DFT results

- ordered Cd0.4Zn0.6Se0.6S0.4 (Cmc21): DFT (r2SCAN) ΔE_f -0.84 eV/atom
- Li2CoN (P6/mmm): DFT (r2SCAN) density 3.33 g/cm3, energy relative to competing phases 18 meV atom⁻¹, cohesive energy (E_coh) 3.51 eV/atom